| Compound | Space group | Method | Result |
|---|---|---|---|
| PdSrZn6 | P4/mmm | r2SCAN | optical absorption per unit volume of a small spherical particle in water between 400 and 700 nm 18 μm²/μm³; optical absorption per unit volume of a small spherical particle in water between 700 and 1350 nm 2.7 μm²/μm³ |
| Ba4CeZr3O12 | Im-3m | r2SCAN | η of the EFG at Zr 0.00; absolute value of eQV_zz/h at the zirconium nucleus 24.2 MHz; highest ν_NQR(Zr) 7.27 MHz |
| C18H13Cl2NO2 | P-1 | r²SCAN+rVV10 | electron band mass 8.70 m0 |
| Zr4Ga2CN | P-3m1 | r2SCAN | optical absorption per unit volume of a small spherical particle in water between 400 and 700 nm 15 μm²/μm³; optical absorption per unit volume of a small spherical particle in water between 700 and 1350 nm 5.1 μm²/μm³ |
| Al2InY | P4/mmm | r2SCAN | interband imaginary permittivity ε″ at 0.5 eV 10; interband imaginary permittivity ε″ at 0.75 eV 7.7; interband imaginary permittivity ε″ at 1 eV 13; interband imaginary permittivity ε″ at 1.25 eV 17; interband imaginary permittivity ε″ at 1.5 eV 29; interband imaginary permittivity ε″ at 2 eV 42 |
| Pr2Se4Sr | I-42d | r²SCAN+rVV10 | electron effective mass mn* (density of states) 0.56 m0; effective density of states in the conduction band at 300 K 1.1e+19 per cm³; splitting between the lowest and second-lowest conduction bands 0.09 eV; hole mass 0.90 m0; density of states effective mass of holes 4.5 m0; hole effective density of states (Nv) at 300 K 2.4e+20 per cm³ |
| mariinskite (beryllium chromite) | - | r²SCAN+U | C11 371 GPa; C12 136 GPa; C13 147 GPa; C22 356 GPa; C23 147 GPa; C33 416 GPa |
| BaGa2La2Ni4 | C2/m | r2SCAN | interband imaginary permittivity ε″ at 0.5 eV 71; interband imaginary permittivity ε″ at 0.75 eV 46; interband imaginary permittivity ε″ at 1 eV 32; interband imaginary permittivity ε″ at 1.25 eV 25; interband imaginary permittivity ε″ at 1.5 eV 20; interband imaginary permittivity ε″ at 2 eV 18 |
| YRu2RhC | P4/mmm | r2SCAN | principal EFG component Vzz at the Y site -0.71 ×10²¹ V/m²; η of the EFG at Y 0.00; principal EFG component Vzz at the Ru site 5.48 ×10²¹ V/m²; η of the EFG at Ru 0.25; absolute value of eQV_zz/h at the ruthenium nucleus 60.9 MHz; highest ν_NQR(Ru) 18.1 MHz |
| Ge6Os7Sc4 | Im-3m | r2SCAN | Sc 3d projected DOS at the Fermi level (states/eV per Sc atom) 0.48; Os 5d projected DOS at the Fermi level (states/eV per Os atom) 1.32; Ge 4s projected DOS at the Fermi level (states/eV per Ge atom) 0.019; Ge 4p projected DOS at the Fermi level (states/eV per Ge atom) 0.39 |
| Mg2Pd2Zr | Cmmm | r2SCAN | mean Bader effective charge QB of Mg 1.16 e; mean Bader effective charge QB of Zr 1.48 e; mean Bader effective charge QB of Pd -1.90 e |
| WPt6Au | P4/mmm | r2SCAN | mean Bader effective charge QB of W 1.50 e; mean Bader effective charge QB of Pt -0.24 e; mean Bader effective charge QB of Au -0.03 e |
| ZrRhSn | P-62m | r2SCAN | average interband ε₂ between 800 and 2500 nm 19 |
| GaRh4Si3Y2 | P-4m2 | r2SCAN | maximum ρλ over the transport axes 31.8 ×10⁻¹⁶ Ω m² |
| OSc2Si2Sr2 | I4/mmm | r2SCAN | principal EFG component Vzz at the Sr site 1.75 ×10²¹ V/m²; η of the EFG at Sr 0.00; absolute value of eQV_zz/h at the strontium nucleus 12.9 MHz; highest ν_NQR(Sr) 2.15 MHz; principal EFG component Vzz at the Sc site -1.64 ×10²¹ V/m²; η of the EFG at Sc 0.77 |
| Rh5SnB2 | Immm | r2SCAN | ħω_p (intraband, unscreened) 3.84 eV; minimum Drude plasma frequency over polarization directions 3.66 eV; lowest bulk plasmon energy 21.49 eV; negative of the ratio of the real to the imaginary part of the permittivity at 633 nm 0.12; fraction of incident sunlight absorbed by an opaque specimen 39 %; visible light transmittance of a 10 nm film 23 % |